Simulation summary

Compound, System, Functional, Remark, Reaction energy (each species adsorbed separately) [eV]
reaction Hf(HN(CH3)2)(N(CH3)2)Cp(NH)* → Hf(N(CH3)2)Cp(NH)* + HN(CH3)2* on Hf/N-terminated HfN(100), -, RPBE//rev-vdW-DF2, this method puts whole depositions too far uphill, -1.37
WOF* dissociation into WF* and O* on the Si-terminated (112) surface of tetragonal WSi2 with 9.6 preadsorbed F atoms per nm², slab area 1.24 × 10⁻¹⁴ cm² per cell, RPBE//rev-vdW-DF2, "this method puts whole depositions too far uphill; the surface itself rearranges; the layer rearranges into a higher form than its reference, and a lower one may exist; may include a further rebuilding of the surface", 0.13